Simulation summary

r2SCAN+rVV10 run on TiTeS (C2/m) finished: heat of formation = -1.15 eV atom⁻¹
r2SCAN+rVV10 run on C8H8N8S2Zn (P-1) finished: heat of formation = -0.02 eV atom⁻¹
r²SCAN run on TiCu2P2 (P-3m1) finished: heat of formation = -0.60 eV atom⁻¹
r2SCAN+rVV10 run on Zr2NbTe6 (C2/m) finished: heat of formation = -0.84 eV atom⁻¹
r²SCAN run on Ti5RuZn4 (P4/mmm) finished: heat of formation = -0.34 eV atom⁻¹
r2SCAN+rVV10 run on K3PmDy2S6 (C2/m) finished: heat of formation = -2.19 eV atom⁻¹
r²SCAN run on holmium thiophosphate (I41/acd) finished: heat of formation = -1.21 eV atom⁻¹
r2SCAN+rVV10 run on Ni2P2Se3S3 (P1) finished: heat of formation = -0.35 eV atom⁻¹
r²SCAN run on Li2SrCu2P2 (R-3m) finished: heat of formation = -0.79 eV atom⁻¹
r2SCAN+U run on CeYAl2O6 (Imm2) finished: heat of formation = -3.68 eV atom⁻¹
r2SCAN+U run on AgMgCrF6 (P-31c) finished: heat of formation = -2.88 eV atom⁻¹
r²SCAN run on Tl2PbSnF6 (P1) finished: heat of formation = -2.24 eV atom⁻¹